First-principles data

compound	case	theory	remark	segregation energy from its most stable site in bulk Mo (negative if bound) [eV]
interstitial O impurity at a Σ17 asymmetric high-angle grain boundary in bcc Mo (61.9°, (1 -5 5)/(-7 -1 1))	stability rank 57 (of 60 sites, from the most stable down) by ML interatomic potential, 0.71 solute atoms per nm² of area	PBEsol	not checked against measurements	-0.56